Q: What does GGA-PBEsol give for the (100) surface of Hf2TiNbN4 in I-4m2 (6.6 Å film)?
A: The E_vac − EF is 2.5 eV.

Q: What does r2SCAN+D4 give for the (110) AgBiSr2 surface in Fm-3m (slab thickness = 14.0 Å)?
A: The E_vac − EF is 2.9 eV.

Task: estimate the BEEF-vdW result for the (100) tetraberyllium boride surface in P4/nmm (slab thickness = 5.0 Å).
Answer: E_vac − EF 4.9 eV

Q: What does HSE give for a thin (0001)-oriented layer of Ga2Mn2Si (approximately 10 Å thick, indexed in the ordered unit cell, with In on the outermost Ga sites) (remark: doubtful)?
A: The E_vac − EF is 4.3 eV.

Q: What does GGA-PBEsol give for the (001) Pb5S4Te surface in Immm (slab thickness = 10.6 Å)?
A: The E_vac − EF is 4.4 eV.

Task: estimate the DFT-LDA result for a thin (111)-oriented layer of titanium trialuminide (around 9 angstroms thick, outermost aluminum swapped out for rhodium).
Answer: E_vac − EF 4.6 eV

Task: estimate the r2SCAN+SOC result for the (010) Ge2Si2Ti5W surface in Cmmm (slab thickness = 6.5 Å).
Answer: E_vac − EF 3.9 eV

Task: estimate the r²SCAN result for the (10-11) surface of HfCu2 in P6/mmm (11.2 Å film).
Answer: E_vac − EF 4.2 eV

Q: What does GGA-PBEsol give for a (010) film of CaAuZn2 (about 10 Å thick (on the ordered crystal's own axes))?
A: The E_vac − EF is 2.9 eV.

Task: estimate the r2SCAN+SOC result for the (110) MoNbW2 surface in F-43m (slab thickness = 11.2 Å).
Answer: E_vac − EF 4.6 eV

Task: estimate the GGA-PBEsol result for the (110) L21 Fe2GeMn surface (slab thickness = 4.0 Å).
Answer: E_vac − EF 4.3 eV

Q: What does TASK give for the (110) surface of CV2 in Pbcn (10.6 Å film)?
A: The E_vac − EF is 2.2 eV.

Task: estimate the r2SCAN+D3(BJ) result for a two-dimensional (2D) nanosheet of tin ditelluride in R-3m (1 layer thick) (remark: doubtful: this method may have relaxed the cell to another structure than the given one).
Answer: E_vac − EF 5.3 eV

Q: What does r²SCAN give for the (100) AsRu5Ta2 surface in Pbam (slab thickness = 10.8 Å)?
A: The E_vac − EF is 4.2 eV.

Task: estimate the r²SCAN result for the (101) Ca5Mg4Y surface in P4/mmm (slab thickness = 7.6 Å) (remark: doubtful: the cells may differ in a second way, such as a distortion that only some of them made, so their differences needn't come from the stated change).
Answer: E_vac − EF 2.9 eV

Q: What does HSE give for the (010) AlCu surface in P21/m (slab thickness = 8.0 Å)?
A: The E_vac − EF is 4.6 eV.

Q: What does HSE give for the (11-20) HfMgSn2 surface in R-3m (slab thickness = 8.3 Å)?
A: The E_vac − EF is 3.8 eV.

Task: estimate the HSE result for the (100) H2PdZr2 surface in I4/mmm (slab thickness = 6.3 Å).
Answer: E_vac − EF 3.9 eV

Q: What does r2SCAN+SOC give for the (100) Ge2Ta3 surface in P4/mbm (slab thickness = 3.4 Å)?
A: The E_vac − EF is 4.4 eV.

Q: What does GGA-PBEsol give for the (11-20) surface of Ti3TaIn2C2 in P3m1 (4.7 Å film)?
A: The E_vac − EF is 3.9 eV.

Q: What does HSE give for a thin (10-10)-oriented layer of In5NiY3 (~13 Å thick, indexed on the ordered crystal's axes) (remark: doubtful)?
A: The E_vac − EF is 3.7 eV.

Q: What does TASK give for a thin (001)-oriented layer of cesium tetrahydridoborate (approximately 14 Å thick, indexed in the ordered unit cell, with Br on the outermost H sites)?
A: The E_vac − EF is 1.7 eV.

Q: What does HSEsol+SOC give for a (100) film of RuIn3 (about 7 Å thick, with Ga for the outermost In) (remark: doubtful: this k-mesh is coarse for a metal)?
A: The E_vac − EF is 4.0 eV.

Q: What does r2SCAN+SOC give for the (110) AlCoIrMg surface in F-43m (slab thickness = 4.2 Å)?
A: The E_vac − EF is 3.8 eV.